First-principles data

SrZnAsH (space group P3m1) / revTPSS / formation energy -0.74 eV per atom
MgScCu (space group P-62m) / optB86b-vdW / formation energy -0.16 eV per atom
Ti2NbCu (space group Fm-3m) / optB86b-vdW / formation energy 0.00 eV per atom
Sc2MgO4 (space group R3m) / MACE-MPA-0 (machine-learned potential) / formation energy -3.34 eV per atom
ordered MgSb0.5As1.5 (space group C2) / DFT-PBEsol / formation energy -0.26 eV per atom
BiSO3F (space group P21/m) / SevenNet-0 (machine-learned potential) / formation energy -1.55 eV per atom
TiNbSi2 (space group Pmc21) / vdW-DF3-opt1 (remark: doubtful: it includes the strain energy of another functional's geometry) / formation energy -0.68 eV per atom
CaCu2Si (space group R-3m) / r²SCAN+SOC / formation energy -0.33 eV per atom
Ta2W2CN3 (space group Pm) / DFT-PBEsol / formation energy -0.79 eV per atom
CaMg2Cd2 (space group I4/mmm) / DFT-PBEsol / formation energy -0.18 eV per atom
In3Al3Sb2As4 (space group P3m1) / DFT-r2SCAN / formation energy -0.38 eV per atom
ordered AuBr1.5Cl0.5 (space group Pm) / r²SCAN+D3(BJ) / formation energy -0.30 eV per atom
TaRh2Al (space group P4/mmm) / RPA@r²SCAN / formation energy -0.81 eV per atom
Ti2CN (space group Pmma) / rMS-RPBEl (remark: doubtful: it includes the strain energy of another functional's geometry) / formation energy -1.10 eV per atom
ordered Si2.5GeSn0.5C (space group R3m) / PET-MAD-S 1.6 (machine-learned potential) / formation energy 0.46 eV per atom
ZrPd2Cd (space group Fm-3m) / DFT (LDA) / formation energy -0.63 eV per atom